First-principles data

| compound | symmetry | method | colour CIELAB (L*) | colour CIELAB (a*) | colour CIELAB (b*) | colour CIELAB (C*) |
|---|---|---|---|---|---|---|
| Au5Pd2Ca4 | P2/m | r²SCAN | 77 | 0.00 | 4 | 4 |